Computed values

When gaseous Zr(SiMe3)Cl3⁺ (doublet, cation of: trichloro(trimethylsilyl)zirconium) is calculated with ωB97X-D3(BJ), the d(Zr–Si) is 2.879 Å, the center-to-ligand Zr-Cl separation is 2.289 Å, the angle Cl-Zr-Cl is 119 deg, the minimum bond angle θ(Cl–Zr–Si) is 95 deg and the largest Cl–Zr–Si bond angle is 96 deg.